Computed values

tetragonal ZrTi$_2$PdO (#140) by LAK → theoretical E$_{gap}$ 0.00 eV